{"compound": "β-Ga2O3 (C2/m) with Ta on 8.33% of the Ga sites (3.2×10²¹ cm⁻³)", "system": "periodic array of neutral dopants, site beside 6 O, at the undoped r2SCAN lattice, site symmetry m, no spin-orbit coupling", "method": "r2SCAN", "remark": "not checked against measurements; dopant states pin the Fermi level, so the carrier count is an estimate", "spin magnetic moment per dopant atom [Bohr magnetons]": 1.24, "spin magnetic moment at the Ta site [Bohr magnetons]": 0.89, "magnetization on the sites adjacent to Ta [Bohr magnetons]": 0.01}